Calculations on K2MgTe2 (space group Ibam) with r²SCAN+rVV10 yield a density ρ of 3.22 g/cm3, a signed distance to the hull of all other phases (positive above) of -24 meV per atom and a cohesive energy (E_coh) of 2.97 eV/atom.
With r²SCAN+rVV10, we obtain for gadolinium tantalum oxide (GdTa3O9) (space group C2/c, #15) a density ρ of 5.35 g/cm3, a signed distance to the hull of all other phases (positive above) of 302 meV per atom and a cohesive energy (E_coh) of 7.26 eV/atom.
Calculations on Cu2MgGeSe4 (space group I-4, #82) with DFT-r2SCAN yield a density ρ of 4.96 g/cm3, a signed distance to the hull of all other phases (positive above) of 24 meV per atom and a cohesive energy (E_coh) of 3.51 eV/atom.
Calculations on cadmium beryllium telluride (Cd4BeTe5) (space group I-4, #82) with DFT-r2SCAN yield a density ρ of 5.65 g/cm3, a signed distance to the hull of all other phases (positive above) of 14 meV per atom and a cohesive energy (E_coh) of 2.48 eV/atom.
With DFT-r2SCAN, we obtain for calcite-type ScBO3 (space group R-3c, #167) a density ρ of 3.44 g/cm3, a signed distance to the hull of all other phases (positive above) of -18 meV per atom and a cohesive energy (E_coh) of 7.02 eV/atom. When it is measured, the density is 3.45 g/cm³ (calcite type).
With DFT-PBEsol, we obtain for aluminum titanium nitride (AlTi7N8) (space group Fm-3m, #225) a density ρ of 5.36 g/cm3, a signed distance to the hull of all other phases (positive above) of 61 meV per atom and a D(E_F) of 0.41 per eV per atom.
Calculations on zirconium palladium germanide (ZrPdGe) (space group Pnma, #62) with DFT-r2SCAN yield a density ρ of 8.73 g/cm3, a signed distance to the hull of all other phases (positive above) of -150 meV per atom, a cohesive energy (E_coh) of 5.51 eV/atom and a D(E_F) of 0.06 per eV per atom.
With r²SCAN+rVV10, we obtain for magnesium cadmium selenide (MgCd2Se3) (space group Cc, #9) a density ρ of 4.88 g/cm3, a signed distance to the hull of all other phases (positive above) of 9 meV per atom and a cohesive energy (E_coh) of 3.06 eV/atom.
Calculations on niobium beryllium carbide (Nb3BeC) (space group Cmcm, #63) with DFT-r2SCAN yield a density ρ of 7.22 g/cm3, a signed distance to the hull of all other phases (positive above) of -11 meV per atom, a cohesive energy (E_coh) of 6.58 eV/atom and a D(E_F) of 0.46 per eV per atom.
With r²SCAN+rVV10, we obtain for Ag2CdGeSe4 (space group I-4, #82) a density ρ of 5.72 g/cm3, a signed distance to the hull of all other phases (positive above) of 11 meV per atom and a cohesive energy (E_coh) of 3.16 eV/atom.
Calculations on lead indium nitride (PbIn26N27) (space group F-43m, #216) with r²SCANh yield a density ρ of 7.05 g/cm3 and a signed distance to the hull of all other phases (positive above) of 48 meV per atom.
Calculations on ZnGaAsS (space group R3m, #160) with DFT-r2SCAN yield a density ρ of 4.72 g/cm3, a signed distance to the hull of all other phases (positive above) of 40 meV per atom and a cohesive energy (E_coh) of 3.21 eV/atom.
Calculations on RhSn2 intermetallic (space group I4/mcm, #140) (NM calculation) with DFT-r2SCAN yield a density ρ of 9.56 g/cm3, a cohesive energy (E_coh) of 4.34 eV/atom and a D(E_F) of 0.39 per eV per atom. When RhSn2 (CoGe2 type) is measured, the density is 9.39 g/cm³ (low-temperature form).
Calculations on titanium molybdenum silicide (Ti3Mo2Si3) (space group P6_3/mcm, #193) with r²SCAN+rVV10 yield a density ρ of 5.83 g/cm3, a signed distance to the hull of all other phases (positive above) of 39 meV per atom, a cohesive energy (E_coh) of 5.84 eV/atom and a D(E_F) of 0.43 per eV per atom.
With DFT-r2SCAN, we obtain for Y3Cu2Ga intermetallic (space group Cmcm, #63) a density ρ of 5.75 g/cm3, a signed distance to the hull of all other phases (positive above) of 39 meV per atom, a cohesive energy (E_coh) of 4.21 eV/atom and a D(E_F) of 0.75 per eV per atom.
Calculations on Ni2Te4Br (space group C2/m, #12) with r²SCAN+rVV10 yield a density ρ of 6.82 g/cm3, a signed distance to the hull of all other phases (positive above) of 130 meV per atom, a cohesive energy (E_coh) of 3.22 eV/atom and a D(E_F) of 0.42 per eV per atom.
Calculations on monoclinic GaAlO3 (space group C2/m, #12) with r²SCAN+rVV10 yield a density ρ of 4.92 g/cm3, a signed distance to the hull of all other phases (positive above) of 6 meV per atom and a cohesive energy (E_coh) of 5.82 eV/atom.
Calculations on stannite-type Cu2HgGeTe4 with r²SCAN+rVV10 yield a density ρ of 6.70 g/cm3, a signed distance to the hull of all other phases (positive above) of 1 meV per atom and a cohesive energy (E_coh) of 2.99 eV/atom. Experimentally, it has a density of 6.743 g/cm³ (tetragonal, calculated from X-ray cell).
Calculations on rocksalt SrO (space group Fm-3m, #225) with r²SCAN+rVV10 yield a density ρ of 5.07 g/cm3, a signed distance to the hull of all other phases (positive above) of -847 meV per atom and a cohesive energy (E_coh) of 5.44 eV/atom. In experiments on it, the density is 5.04 g/cm³ and the cohesive energy is 5.2 eV per atom (atomization enthalpy at 298 K, from measured heats, thermochemical cycle).
Calculations on Sb8Te9 (space group R-3m, #166) with r²SCAN+rVV10 yield a density ρ of 6.35 g/cm3, a signed distance to the hull of all other phases (positive above) of 1 meV per atom, a cohesive energy (E_coh) of 2.73 eV/atom and a D(E_F) of 0.01 per eV per atom.
Calculations on lanthanum zinc oxide (La2Zn2O5) (space group Cc, #9) with DFT-r2SCAN yield a density ρ of 6.33 g/cm3, a signed distance to the hull of all other phases (positive above) of 76 meV per atom and a cohesive energy (E_coh) of 5.48 eV/atom.
Calculations on titanium tungsten oxide (TiWO4) (space group P2/m, #10) with r²SCAN+U yield a density ρ of 7.41 g/cm3 and a signed distance to the hull of all other phases (positive above) of 13 meV per atom.
Calculations on Hf4AlC2N (space group P6_3mc, #186) with DFT-r2SCAN yield a density ρ of 11.38 g/cm3, a signed distance to the hull of all other phases (positive above) of 52 meV per atom, a cohesive energy (E_coh) of 7.27 eV/atom and a D(E_F) of 0.52 per eV per atom.
With DFT-r2SCAN, we obtain for PbCu2SiS4 (space group P3_221, #154) a density ρ of 5.10 g/cm3, a signed distance to the hull of all other phases (positive above) of 16 meV per atom and a cohesive energy (E_coh) of 3.96 eV/atom. In the lab, PbCu2SiS4 (α, trigonal) shows a density of 5.0664 g/cm³ (calculated from X-ray cell).
Calculations on NiCu2Zn intermetallic (space group P4/mmm, #123) with DFT-r2SCAN yield a density ρ of 9.06 g/cm3, a signed distance to the hull of all other phases (positive above) of 6 meV per atom, a cohesive energy (E_coh) of 3.60 eV/atom and a D(E_F) of 0.25 per eV per atom.
With r²SCAN+rVV10, we obtain for thallium hafnium bromide (Tl2HfBr6) (space group R-3, #148) a density ρ of 6.25 g/cm3, a signed distance to the hull of all other phases (positive above) of -61 meV per atom and a cohesive energy (E_coh) of 3.61 eV/atom.
With r²SCANh, we obtain for La7Ti8VSb8O48 (space group P312) a density ρ of 5.57 g/cm3 and a signed distance to the hull of all other phases (positive above) of 48 meV per atom.
Calculations on Li3Sc5Te8 (space group R-3m) with r²SCAN+rVV10 yield a density ρ of 5.20 g/cm3, a signed distance to the hull of all other phases (positive above) of 15 meV per atom, a cohesive energy (E_coh) of 4.25 eV/atom and a D(E_F) of 0.34 per eV per atom.
Calculations on yttrium zirconium nitride (YZr2N3) (space group I4/mmm, #139) with DFT-PBEsol yield a density ρ of 6.93 g/cm3, a signed distance to the hull of all other phases (positive above) of 42 meV per atom and a D(E_F) of 0.26 per eV per atom.
With DFT-r2SCAN, we obtain for Mg2PN3 (space group Cmc21) a density ρ of 3.12 g/cm3, a signed distance to the hull of all other phases (positive above) of -244 meV per atom and a cohesive energy (E_coh) of 4.65 eV/atom.
Calculations on β-Ta2N with r²SCAN+rVV10 yield a density ρ of 15.76 g/cm3, a signed distance to the hull of all other phases (positive above) of -113 meV per atom, a cohesive energy (E_coh) of 8.18 eV/atom and a D(E_F) of 0.29 per eV per atom. Experiment gives Ta2N (P63/mmc) a density of 15.6 g/cm³ (300 K, bulk material) and a cohesive energy of 7.98 eV per atom (atomization enthalpy at 298 K, thermochemical cycle).
Calculations on Ca3Ni4Ge4N3 (space group I4/mmm, #139) with DFT-r2SCAN yield a density ρ of 5.54 g/cm3, a signed distance to the hull of all other phases (positive above) of 33 meV per atom, a cohesive energy (E_coh) of 4.55 eV/atom and a D(E_F) of 0.27 per eV per atom.